Ca₂Rh₃Pt in R-3m, No. 166, 2.5 GPa
functional: optB88-vdW
density of states N(E) averaged over approximately EF ± 0.2 eV: 0.796 states/eV per atom

MgTlAlTe4 in I-4
functional: PBE0
calculated band-gap energy: 1.84 eV

H-type La₂Si₂O₇, -0.8% [010] uniaxial strain
functional: PBEsol
elastic strain energy: 0.390 meV per atom
uniaxial stress (tension positive): -1.218 GPa

FeGeOS in P4/nmm, No. 129
functional: r²SCAN+rVV10
calculated band-gap energy: 0.00 eV

ZrTiO₄ in Pmmm, No. 47, uniaxially strained by +2.4% along [010], zero transverse strain
functional: r2SCAN
mean nearest-neighbor separation: 2.025 Å
shortest O–neighbor distance in the first coordination shell: 2.008 Å
distance from O to its farthest first-shell neighbor: 2.165 Å

YRh4Si6 in I-42m
functional: PET-OMat-S (machine-learned potential)
bulk elastic modulus: 152 GPa

HP1-SiS₂, -3.6% [001] uniaxial strain
functional: MACE-MPA-0+D3(BJ) (machine-learned potential)
elastic strain energy: 6.788 meV per atom
uniaxial stress (tension positive): -2.443 GPa

Ag₄In₂SnSb in Pm, No. 6
functional: r2SCAN
calculated band-gap energy: 0.00 eV

SnGe in C2/m
functional: r2SCAN
remark: doubtful
average Fermi velocity: 9.159 10⁵ m/s

YbCo₂O₄ in P2/m, No. 10
functional: PET-OMat-S (machine-learned potential)
Debye temperature from elastic constants: 397.4 K

Ba₂AgAuIn in Imm2, No. 44, +1.2% [010] uniaxial strain
functional: LDA
density of states N(E) averaged over approximately EF ± 0.2 eV: 0.684 states/eV per atom

inverse spinel Mg₂TiO₄ in Imma, No. 74, (010) plane strained biaxially by +3%, remaining dimensions unchanged
functional: PBEsol
remark: doubtful
harmonic mean of the directional hole effective masses: 1.211 mₑ